Within r2SCAN+rVV10, a C atom (in CHF2; bonded to H and 2 F, and to N of the surface) of reacted CF2 (turned into CHF2 (with H from the slab, on N)) on Si(100)-(2×1), with one NH2 and one H on each dimer, and every NH2 on the same side of the row (coverage 0.85 per nm²) (remark: other products may be lower) is found to have a r(C-H) of 1.09 angstrom, a min. C-F bond distance of 1.37 angstrom, a largest bond length d(C–F) of 1.40 angstrom, an adsorbate–surface C–N bond length of 1.38 angstrom and a z − z(top heavy atom of the adsorbate-free surface) of 1.1 angstrom.

A C atom (in C2H5S; bonded to 2 H, C and S) of reacted EtSH (split into C3H8S (with CH3 from the slab, with no bond to the surface) and H (on O)) on α-cristobalite SiO2(101) with 4.9 OCH3 per nm² (coverage 0.61 per nm²) was studied in r2SCAN+rVV10 (remark: other products may be lower), where its r(C-H) equals 1.09 angstrom, its C–C bond length equals 1.52 angstrom, its r(C-S) equals 1.82 angstrom and its z − z(top heavy atom of the adsorbate-free surface) equals 1.0 angstrom.